First-principles data

## AuBiO2, (001) film, about 12 Å thick (on the ordered crystal's own axes)
HSE06 hybrid DFT results
electron affinity χ: 3.0 eV

## InGaSeTe [P63mc, hexagonal], 2D slab, 3 layers
rVV10 results
remark: doubtful
electron affinity χ: 5.3 eV

## BaSrZn2SiSn (11-20) [P3m1, trigonal], 8.9 Å film
DFT (PBEsol) results
electron affinity χ: 3.1 eV

## Ca2Pd (10-10) [P-62m, hexagonal], 6.8 Å film
r2SCAN meta-GGA results
electron affinity χ: 2.7 eV

## Li2Ba2PSb [P-6m2], (11-20) surface, 9.4 Å film
HSE06 hybrid DFT results
electron affinity χ: 1.9 eV

## Ba2YO3F (100) [P4/nmm, tetragonal], 8.7 Å film
HSE12s results
electron affinity χ: 0.9 eV

## W2S3Te, vanadium-for-W substitution (next to 5 S and 1 Te) in a sheet, 1 in 12
HSE06 hybrid DFT results
remark: doubtful
electron affinity χ: 5.5 eV

## Bi2OS2, 2D slab
r2SCAN+D3(BJ)-ATM results
electron affinity χ: 3.2 eV